DFT results

Ca1 Cd1 K2 Sb2 (P4̄m2, No. 115), [100] axis strained uniaxially by +1.2% by DD-r2SCANH => theoretical band gap 1.63 eV
Ge1 La3 Te2 (P3̄m1, No. 164) by HSE06 hybrid DFT => theoretical band gap 0.00 eV
Al1 Be1 Ga1 Se4 (I4̄, No. 82), (001) plane strained biaxially by +1.6% by HSE06 hybrid DFT => theoretical band gap 2.64 eV
Br6 Cd1 Li2 Sn1 (R3, No. 146) by DFT (PBEsol) => theoretical band gap 2.40 eV
Sc2Ru3Sn (Cmmm) by HSE12s => theoretical band gap 0.00 eV
N1 Ti2 (P3̄m1, No. 164) by DFT (PBEsol) => theoretical band gap 0.00 eV
TiTaCN (P31m) by DFT-LDA => theoretical band gap 0.00 eV
Al3PAs2 (Imm2), at 8 GPa by MN12-SX => theoretical band gap 2.10 eV